Ag1 Li2 Sb1 (space group No. 216) by r²SCAN -> theoretical density 5.59 g/cc, energy above the convex hull of competing phases -6 meV/atom, cohesive energy of the solid 2.65 eV/atom
TiMo8Pt (space group P2/m), no spin by PBE -> theoretical density 10.62 g/cc, cohesive energy of the solid 6.26 eV/atom, density of states at the Fermi level 0.70 per eV per atom
Br4 I2 Mo1 W1 (space group No. 51) by r2SCAN+U -> theoretical density 4.95 g/cc
At1 Cs1 F6 (space group No. 148) by r2SCAN+rVV10 -> theoretical density 5.22 g/cc